{"formula": "neutral complex [Fe(C5H7O2)(OH)(H2O)3] in water", "case": "octahedral, quintet, ligand bound by 2 carbonyl O; ligand, in any protonation state: acetylacetonate", "xc": "B3LYP-D4/C-PCM with 12 explicit outer waters", "mean Fe–O(carbonyl) bond length [Å]": 2.088, "d_avg(Fe–OH) [Å]": 2.007, "mean Fe–O(H2O) bond length [Å]": 2.265, "number of hydrogen bonds donated to outer-sphere water molecules": 6, "number of solute–outer water hydrogen bonds with the solute as acceptor": 6}
{"formula": "cubic yttrium oxide", "case": "Hf atom occupying an Y lattice site complexed with the O self-interstitial, charge 0, spin 1/2, on the Y site with 6 O at a mean 2.28 Å, about C1 symmetry, nucleus: Y with 7 O at 2.24 to 2.49 Å, 2.29 Å from the atom with the most spin", "xc": "r2SCAN on HSE06 geometries", "remark": "this charge is never the stable one; the isotropic part lacks core polarization", "⁸⁹Y Fermi contact coupling a_iso [MHz]": 5.71, "⁸⁹Y uniaxial hyperfine constant (A∥ − a_iso)/2 [MHz]": -0.70}
{"formula": "gallium nitride", "case": "B atom occupying a Ga lattice site complexed with a B atom occupying a Ga lattice site, charge +1, C1 symmetry, atom: the defect's B with the longer distance to its nearest N, with 4 N as neighbours", "xc": "r2SCAN meta-GGA", "remark": "further local modes may be missing", "maximum eigenvalue of the atom's 3×3 on-site Hessian block (all other atoms frozen) [eV/Å²]": 19.7, "intermediate principal value of the onsite force-constant tensor Φ_ii (all other atoms clamped) [eV/Å²]": 16.5, "smallest eigenvalue of the on-site force-constant matrix with all other atoms held fixed [eV/Å²]": 14.5}
{"formula": "C diffusion along the Σ3 (111)[1-10] symmetric tilt grain boundary in bcc Ta", "xc": "RPBE", "remark": "the same calculation in r2SCAN missed its lab check", "activation energy for diffusion along [1-10] (including any defect formation energy) [eV]": 2.19, "activation energy for diffusion along [11-2] (including any defect formation energy) [eV]": 2.19, "activation energy difference relative to bulk diffusion, along the easiest direction [eV]": 0.68, "segregation-corrected activation energy difference, Q_gb + E_seg − Q_bulk (easiest direction) [eV]": -0.08}
{"formula": "In2O3 in the amorphous phase", "case": "In atom (neighbours O at 2.12, 2.12, 2.14, 2.20, 2.25 and 2.38 Å; nearest metal In at 3.32 Å; 2.42 Å from the defect) at interstitial H (charge +1; as a hydroxyl; nearest metals In at 2.4 Å, In at 2.6 Å, In at 2.7 Å, In at 2.9 Å and In at 3.0 Å)", "xc": "r2SCAN meta-GGA", "remark": "not checked against measurements; a learned potential made the glass; without the cell's charged background, about 0.2 eV higher per unit of positive charge; with the core hole its sign may differ", "initial-state contribution to the In 1s binding energy shift from the average over In atoms in the defect-free film [eV]": 0.10, "defect-induced initial-state shift in the In 1s binding energy of the same atom [eV]": 0.27}
{"formula": "ferroelectric lithium tantalate", "case": "Pd interstitial", "xc": "DD-RSH-CAM", "remark": "a further charge may be stable; a lower state may be missing; the guest may have taken a host atom's site; this method missed its lab check", "maximum stable charge state [e]": 4, "lowest stable defect charge state [e]": 0.00}
{"formula": "4H-silicon carbide", "case": "P atom occupying a C lattice site complexed with a C-site vacancy, both defect sites at hexagonal (h) C positions, net magnetization 1 μB in charge state 0 and 0 μB in charge state -1", "xc": "HSE06 hybrid DFT", "remark": "one charge is never the lowest (negative U)", "(0/1-) charge transition level above the VBM [eV]": 2.19, "(0/1-) charge transition level below the CBM [eV]": 0.95}
{"formula": "gaseous NiHCl2I", "xc": "ωB97M-V//ωB97X-D3(BJ)", "remark": "spin-contaminated; a species has a lower, rearranged form", "E(triplet) − E(singlet) [kJ mol⁻¹]": 0.9}
{"formula": "Ge(111):H (1 H per top Ge)", "case": "etch step (*Ge)Ge(OH)3 + H2O(g) + NH3(g) → *GeH + Ge(OH)4(g) + NH3(g) (H2O breaking the last Ge-Ge back bond, with NH3 as the proton's relay; once the site has reacted with 2 H2O), in-plane cell area of 1.25 nm²", "xc": "r2SCAN+rVV10", "remark": "not checked against measurements", "energy change on co-adsorbing the two unreacted molecules (negative means bound) [eV]": -1.01}
{"formula": "surface reaction MoBr4* + SiCl3* → MoBr3* + SiBrCl3* on the Si-terminated (10-11) surface of hexagonal MoSi2", "xc": "rev-vdW-DF2", "remark": "this method puts whole depositions too far uphill; the surface itself rearranges", "reaction energy E_rxn, non-interacting separate adsorbates [eV]": 0.40}
{"formula": "tetragonal Nb4N3", "sg": "No. 139", "case": "one O atom captured by the Nb monovacancy, the lowest of the inequivalent Nb sites, O next to 5 Nb, host N displaced off the lattice sites, including the vacancy's formation, O taken from O2 gas, removed Nb referred to the pure element", "xc": "RPBE on rescaled r2SCAN geometries", "remark": "not checked against measurements", "E_sol (no ZPE) [eV]": -2.03, "energy of solution corrected for zero-point vibrations using r2SCAN frequencies [eV]": -2.00}
{"formula": "HZO", "sg": "No. 7", "case": "Y atom occupying a Zr lattice site complexed with the H interstitial, N↑ − N↓ equivalent to 1 μB at q = +1 and 0 μB at q = 0, higher-lying local minimum at q = 0", "xc": "HSE06 hybrid DFT", "remark": "the same atoms are lower as another defect; such energies were too low in their lab check", "vertical emission energy for radiative capture of an electron by the defect in charge state +1 [eV]": 3.73}